Simulation summary

Task: estimate the r2SCAN+rVV10 result for AgPtNb6 (Pm-3).
Answer: DOS near EF (about ±0.2 eV) 1.163 states/eV per atom

Q: What does HSE06 hybrid DFT give for WTi2C2 (R3m)?
A: The DOS near EF (about ±0.2 eV) is 0.181 states/eV per atom.

Task: estimate the HSE06 hybrid DFT result for Al2B3N4Sb (Imm2).
Answer: DOS near EF (about ±0.2 eV) 0.084 states/eV per atom

Task: estimate the LDA (VWN) result for Nb2MgSi2 (P4/mbm).
Answer: DOS near EF (about ±0.2 eV) 0.693 states/eV per atom

Q: What does WC give for AlGa3Ca (I4mm) (in the BaGa3Al lattice)?
A: The DOS near EF (about ±0.2 eV) is 0.310 states/eV per atom.

Task: estimate the r2SCAN meta-GGA result for AlNb2Sc (P4/mmm) (remark: doubtful: the average over energy may be far from the value at the Fermi level itself, and can even change the other way).
Answer: DOS near EF (about ±0.2 eV) 0.672 states/eV per atom

Task: estimate the revTPSS result for Al3ZnSr3Si2 (P-62m) (remark: doubtful).
Answer: DOS near EF (about ±0.2 eV) 0.420 states/eV per atom

Task: estimate the HSE03 result for Cr7V (I4/mmm).
Answer: DOS near EF (about ±0.2 eV) 0.459 states/eV per atom

Task: estimate the DFT (PBEsol) result for CoNi3Cu2Sn2 (Fmmm).
Answer: DOS near EF (about ±0.2 eV) 0.446 states/eV per atom

Q: What does DFT (PBEsol) give for BiIn2Se (R-3m)?
A: The DOS near EF (about ±0.2 eV) is 0.419 states/eV per atom and the Fermi-surface average of vF is 8.704 10⁵ m/s.

Task: estimate the mBEEF result for Ti3MgN (Pm-3m).
Answer: DOS near EF (about ±0.2 eV) 0.589 states/eV per atom

Q: What does DFT (PBEsol) give for MgLaAu2Zn2 (P-3m1)?
A: The DOS near EF (about ±0.2 eV) is 0.576 states/eV per atom, the Hill-averaged shear modulus GH is 17.84 GPa, the modulus of elasticity (Hill average) is 50.07 GPa, the elastic constant C11 is 153.1 GPa, the elastic constant C12 is 86.66 GPa and the elastic constant C13 is 54.92 GPa.